Calculated properties

Q: What does HSE06 hybrid DFT give for the Se_Si–H complex near the Si(001)/SiO2 interface (at a depth of 3.7 Å in the Si from interface 1) (remark: one site in one model; this method missed its lab check)?
A: The isotropic part of the 29Si hyperfine tensor at the atom with the largest spin, charge state 0 is -157.7 MHz.